Computed values

With GGA-PBE, we obtain for monoclinic GeSi5 [C2/m, no. 12] (under biaxial strain of +3.6% in the (100) plane, other dimensions fixed) a calculated band gap of 0.2 eV.

With LDA, we obtain for orthorhombic Ga5N2As3 [Imm2, no. 44] (under an applied pressure of 6 GPa) a calculated band gap of 0.0 eV.

With GGA-PBEsol, we obtain for orthorhombic FeTaO4 (iron orthotantalate) [F222, no. 22] (-0.8% [100] uniaxial strain) a calculated band gap of 1.0 eV.

In experiments on unstrained Pt (Fm-3m), the band gap is 0 eV (a metal, no gap). Calculations on cubic Pt (platinum) [Fm-3m, no. 225] (under biaxial strain of -1.5% in the (001) plane, other dimensions fixed) with WC yield a calculated band gap of 0.0 eV.